Calculated properties

Task: estimate the r²SCAN result for a (001)-oriented surface of scandium gallium oxide (ScGaO3) (Pnma, #62) (5.0 Å slab).
Answer: mean distance to the nearest neighbour 1.934 Å, distance between the film's outermost nuclei 4.004 Å and shortest distance between two atoms 1.873 Å

Task: estimate the PBEsol result for a (100)-oriented surface of nickel monosilicide (Pmmn, #59) (8.9 Å slab).
Answer: mean distance to the nearest neighbour 2.299 Å, distance between the film's outermost nuclei 7.319 Å and shortest distance between two atoms 2.245 Å

Task: estimate the PBEsol result for a (010)-oriented surface of cesium gold copper oxide (Cs2AuCuO2) (C2/m, #12) (11.6 Å slab).
Answer: mean distance to the nearest neighbour 2.199 Å, distance between the film's outermost nuclei 8.807 Å and shortest distance between two atoms 1.812 Å

Task: estimate the PBEsol result for the (11-20) surface of MgZnTe2 (R3m) (6.6 Å film).
Answer: mean distance to the nearest neighbour 2.631 Å, distance between the film's outermost nuclei 4.906 Å and shortest distance between two atoms 2.567 Å